Simulation summary

* monoclinic Tl₅Cl₂Br₃ in #12: BEEF-vdW formation energy from the elements -1.13 eV per atom
* tetragonal LaTaO₄ (lanthanum tantalum oxide) in #88, +2.4% biaxial strain in the (001) plane: HSE06 lowest ω_opt(Γ) (< 0 if imaginary) 80.87 cm⁻¹
* rhombohedral In₄NP₂As in #160, at 2 GPa: PET-MAD-S 1.6 (machine-learned potential) volume per atom 23.0 Å³ per atom
* orthorhombic SnGe₂C₂ in #44: HSE06 calculated bandgap energy 0.00 eV
* orthorhombic intermetallic Sr₂MgAu in #38: HSE06 density of states N(E) averaged over approximately EF ± 0.2 eV 0.614 states/eV per atom, Fermi-surface average of vF 4.678 10⁵ m/s
* RbNaMg2P2 in P4mm: r²SCAN (remark: doubtful) mh* (harmonic average over directions) 0.756 m₀
* tetragonal intermetallic IrRhPt₁₀ in #139, +3% biaxial strain in the (001) plane, other dimensions held: GGA-PBEsol density of states N(E) averaged over approximately EF ± 0.4 eV 1.573 states/eV per atom, strain energy Es 48.45 meV atom⁻¹, mean in-plane normal stress in the tension-positive convention 15.88 GPa
* Pb2CGe in P-4m2: PET-OMat-S (machine-learned potential) volume per atom 25.9 Å³ per atom
* tetragonal Ni₅InTe (nickel indium telluride) in #123: vdW-DF-C09 density of states N(E) averaged over approximately EF ± 0.2 eV 0.604 states/eV per atom
* MgLuCu2 in Fm-3m: GGA-PBEsol density of states N(E) averaged over approximately EF ± 0.2 eV 0.682 states/eV per atom, Fermi-surface average of vF 5.401 10⁵ m/s, arithmetic mean of the Voigt and Reuss shear moduli 31.89 GPa, VRH-averaged elastic modulus E 84.85 GPa, elastic tensor component C11 115.9 GPa, elastic tensor component C12 66.94 GPa
* Ga2Al4P3As3 in P3m1: PET-OMAD-S (machine-learned potential) elastic tensor component C44 31.60 GPa, polycrystalline Poisson's ratio ν (Hill average) 0.273, HV (empirical estimate) 5.812 GPa, longitudinal wave speed cL in a polycrystal 5.834 km/s, S-wave velocity of the polycrystalline material 3.258 km/s, Debye characteristic temperature from elastic data 388.0 K
* tetragonal ZnP₂ (zinc phosphide) in #98: PET-MAD-S 1.6 (machine-learned potential) formation energy from the elements -0.23 eV per atom; vs experimental value: ZnP2 (tetragonal, P41212): formation enthalpy -101.7 kJ/mol (298 K)